Simulation summary

* Lu₂MoO₅ (lutetium molybdenum oxide) in C2/m: DFT (r2SCAN) (remark: the magnetic order is undecided) total magnetic moment per atom 0.04 μB per atom
* Bi₆IrO₁₂ (bismuth iridium oxide) in R-3, (10-10) facet: DFT (r2SCAN) surface energy per unit area 0.37 J/m2
* MgSc₂NbO₅N in P1: DFT (r2SCAN) E_f -3.06 eV atom⁻¹
* intermetallic TiPtCu₂ in P2₁/m: DFT (r2SCAN) cell volume per atom 13.8 Å³ per atom
* CsSrBr₃ (cesium strontium bromide) in Pnma: DFT (r2SCAN) modulus of rigidity (G) 7 GPa, elastic modulus (E) 19 GPa
* BaFeTe₃ (barium iron telluride) in Amm2: DFT (r2SCAN) crystallographic density Dx 6.00 g cm⁻³, energy relative to the most stable decomposition products 320 meV atom⁻¹, E_coh per atom 3.29 eV atom⁻¹, D(EF) 0.41 per eV per atom
* intermetallic Au₂AgGa in I-4: DFT-PBEsol total magnetic moment per atom 0.00 μB per atom
* RuIr₂O₇ (ruthenium iridium oxide) in P2₁2₁2: r²SCAN+rVV10 E_f -0.94 eV atom⁻¹